Y3Fe2O3(BO3)3 (space group R3) | r2SCAN+U | net magnetization 0.00 μ_B/atom
As2TeSe2 (space group P1) | r2SCAN+D4 | net magnetization 0.00 μ_B/atom
Ni3O6H2 (space group P-1) | r2SCAN+rVV10 | net magnetization 0.18 μ_B/atom
Pd2RbCsF6 (space group P4/mmm) | r2SCAN+rVV10 | net magnetization 0.00 μ_B/atom
CaICl (space group P-3m1) | r2SCAN+rVV10 | net magnetization 0.00 μ_B/atom
MoW3B4 (space group Pmm2) | r²SCAN | net magnetization 0.00 μ_B/atom
SnAu2La2 (space group P4/mbm) | r²SCAN | net magnetization 0.00 μ_B/atom
AlSc3O6 (space group Cmc21) | PBE | net magnetization 0.00 μ_B/atom
Ni3LiF12 (space group R3) | r2SCAN+U | net magnetization 0.19 μ_B/atom
IrFe2 (space group I41/amd) | r²SCAN | net magnetization 0.00 μ_B/atom
hexagonal Li2O2 (space group P63/mmc) | PBE | net magnetization 0.00 μ_B/atom
Y6Cu3Si7Br2 (space group P3m1) | PBE | net magnetization 0.00 μ_B/atom
KNiPO4 (space group Pna21) | r2SCAN+U | net magnetization 0.00 μ_B/atom
Th2BaPN5 (space group I4/mcm) | r²SCAN | net magnetization 0.00 μ_B/atom
ScMn3RbTe5 (space group P21) | r2SCAN+rVV10 | net magnetization 0.00 μ_B/atom
InBaO2Cl (space group P-6m2) | r²SCAN | net magnetization 0.00 μ_B/atom
VBrCl2 (space group C2/m) | PBE | net magnetization 0.50 μ_B/atom
VPdF6 (space group P2/m) | r2SCAN+U | net magnetization 0.00 μ_B/atom
CrSrO2 (space group Cmcm) | r2SCAN+U | net magnetization 0.00 μ_B/atom
ZnPdPt2O6 (space group Cmmm) | r²SCAN | net magnetization 0.00 μ_B/atom
KAsO3 (space group Pbcn) | r²SCAN | net magnetization 0.00 μ_B/atom
V2Ta3B2 (space group Cmmm) | r²SCAN | net magnetization 0.00 μ_B/atom
ZnDySb2 (space group P4/nmm) | r²SCAN (remark: 4f moments left out) | net magnetization 0.00 μ_B/atom
BeMg2H6 (space group P-1) | r²SCAN | net magnetization 0.00 μ_B/atom